DFT results

Na$_{4}$SeS$_{5}$ (Cm) by r²SCAN+rVV10 → formation energy from the elements -0.9 eV/atom
copper germanium selenide (Cm), antimony substitutional on germanium, 1 out of 5 by DFT-PBE → density of states within about 0.4 eV of the Fermi energy 0.235 states/eV per atom
RuPdSi$_{4}$ (R$\bar{3}$m) by DFT (LDA) → density of states within about 0.4 eV of the Fermi energy 0.366 states/eV per atom
Cu2S (P43212), (001) surface, 5.2 Å film by PBEsol+D3(BJ) → electron affinity χ 3.5 eV; vs measured: Cu2S (P21/c): electron affinity 4.25 eV (p-type)
YCuAs$_{2}$ (P4/nmm), (100) slab, 5.8 Å thick by DFT-r2SCAN → mean nearest-neighbour (NN) spacing 2.606 Å, film thickness (nucleus to nucleus) 4.419 Å, minimum interatomic distance 2.361 Å
Li$_{4}$Mn$_{3}$FeAs$_{4}$O$_{16}$ (Pm) by DFT-PBE (remark: not the ground state) → atomic volume 12 Å3/atom
hafnium zirconate (P$\bar{4}$m2), copper substitutional on zirconium, 1 out of 4 by DFT-PBEsol → lattice parameter c 5.139 Å, mean distance between the dopant and its 4 nearest neighbours 1.959 Å, relative variation of the volume per atom -0.908 %
Cu$_{2}$HgZn (Pmmm), (110) slab, 8.6 Å thick by DFT-PBEsol → work function φ 4.6 eV
In$_{2}$Al$_{5}$ (C2/m), (100) slab, 4.5 Å thick by DFT (LDA) → work function φ 4.4 eV
GaAl (Pm) by DFT-PBEsol → cell length a 4.888 Å, lattice parameter b 3.015 Å, lattice parameter c 9.432 Å
MgZnO$_{2}$ (R$\bar{3}$m), neutral missing magnesium atom, -1.5% biaxial strain in the (0001) plane (cubic {111}), 28-atom supercell by DFT (LDA) → M$_{tot}$ per cell 1.967 Bohr magnetons, largest on-site spin moment 0.198 Bohr magnetons
rutile titanium(IV) oxide, vanadium substitutional on titanium, 1 out of 8 by LDA+U → calculated electronic gap between occupied and empty levels 1.620 eV
Sb$_{4}$SeTe$_{5}$ (C2/m) by r²SCAN+D3(BJ) → atomic volume 32 Å3/atom
In$_{3}$P$_{2}$Sb (I$\bar{4}$m2) by PET-OMat-S (machine-learned potential) → formation energy from the elements -0.2 eV/atom
TiSiC2 (P63mc), neutral Si-on-C antisite (next to 3 Si and 1 Ti), 32-atom cell, from the pure elements by DFT (LDA) (remark: doubtful: it includes the strain energy of another functional's geometry) → formation energy 2.2 eV
tantalum(IV) carbide, thin film exposing the (11$\bar{2}$0) face, about 8 Å thick, with tungsten in place of the outermost tantalum by DFT-PBEsol → mean nearest-neighbour (NN) spacing 2.115 Å, vertical distance between the top and bottom atoms 5.657 Å, d$_{NN}$ between a substituted site and the rest of the film 1.998 Å
Y2CH2 (P-3m1), (11-20) surface, 5.4 Å film by DFT-PBE (remark: doubtful: it includes the strain energy of another functional's geometry) → E$_{surf}$ 1.6 J m⁻²
D019 Mg$_{3}$Cd by RPBE → formation energy from the elements -0.1 eV/atom; vs measured: formation enthalpy -22.6 kJ/mol for Mg3Cd (298 K)
WReS4 (Cm), sheet, 1 layer by optB88-vdW → cleavage energy 0.5 J m⁻²
SnBiSbTe4, neutral Te-on-Bi antisite in a sheet, 28-atom cell, from the pure elements by DFT-PBEsol (remark: doubtful: it includes the strain energy of another functional's geometry) → formation energy 1.4 eV
SrCaN (P2/m), (110) surface, 12.6 Å film by AM05 (remark: doubtful: it includes the strain energy of another functional's geometry) → E$_{surf}$ 0.7 J m⁻²
WMo2 (P-3m1), Zr substituting for W, 1 in 9 by AM05 → density of states within about 0.4 eV of the Fermi energy 0.583 states/eV per atom
TiSnSe$_{4}$ (P2/m), isolated sheet, 2-layer by DFT-r2SCAN → density of states within about 0.2 eV of the Fermi energy 0.193 states/eV per atom
monoclinic InGaO$_{3}$, (100) slab, 12.7 Å thick by DFT-PBEsol → mean nearest-neighbour (NN) spacing 1.908 Å, film thickness (nucleus to nucleus) 10.64 Å, minimum interatomic distance 1.823 Å